With r²SCAN, we obtain for Sr2ZnTiS5 [Cmc21] a mean atomic volume of 22.0 Å3/atom.

Calculations on LaNiP [I41md, tetragonal] with r²SCAN yield a mean atomic volume of 19.1 Å3/atom.

Calculations on Ba2LaPd [P4/nmm] with r²SCAN yield a mean atomic volume of 46.5 Å3/atom.

Calculations on Zr2Cu2P3 [C2/m, monoclinic] with r²SCAN yield a mean atomic volume of 15.9 Å3/atom.

Calculations on Rh2Pt9Zn [P4/mmm, tetragonal] with r²SCAN yield a mean atomic volume of 14.9 Å3/atom.

Calculations on CsKNpO4 [I4mm] with r²SCAN yield a mean atomic volume of 19.5 Å3/atom.

With r²SCAN, we obtain for Ta4FeC2 [Cmcm, orthorhombic] a mean atomic volume of 13.3 Å3/atom.

Calculations on YAg3Zn8 [P3m1, trigonal] with r²SCAN yield a mean atomic volume of 16.1 Å3/atom.